First-principles data

Ti4Cu2O (Fd-3m) | DFT-r2SCAN | bulk modulus 166 GPa
GdHg3 (P63/mmc) | DFT-r2SCAN | volume 23.8 Å³/atom
Mg3O8Ta2 (C2/c) | DFT-r2SCAN | G 47 GPa | modulus of elasticity 124 GPa
YCoGe (Pnma) | DFT-r2SCAN | G 66 GPa | modulus of elasticity 161 GPa
AlCo6Ti5 (Immm) | DFT-r2SCAN | highest magnetic moment on any atom 1.32 μ_B | magnetisation μ0M 0.36 T | spin polarization ratio at the Fermi energy (absolute value) 80 % | ferromagnetic stabilization energy relative to the lowest competing magnetic order 77 meV per magnetic atom
InLaO4Sr (Pmc21) | DFT-r2SCAN | bulk modulus 127 GPa
ferrobustamite (Ca5FeO18Si6) | DFT-r2SCAN (remark: the magnetic order is undecided) | net spin moment 0.13 Bohr magnetons per atom
BaCoO2 (Cmcm) | DFT-r2SCAN | E_form -2.05 eV per atom